[r2SCAN hyperfine tensor with core polarisation] NV⁻ in diamond: Fermi contact interaction for carbon-13 at C1 = 146 MHz